Computed values

| compound | space group | functional | result |
|---|---|---|---|
| GaY3 | Immm, orthorhombic | DFT (r2SCAN) | magnetic moment 0.00 μ_B/atom |
| AlPd2Ti2Sb | I-42d, tetragonal | DFT (r2SCAN) | number of electrons in occupied 5s states per Sb atom 1.6; Sb 5s-band center vs. VBM (occupied states) -9.96 eV; number of electrons in occupied 5p states per Sb atom 3.7; Sb 5p-band center vs. VBM (occupied states) -3.35 eV |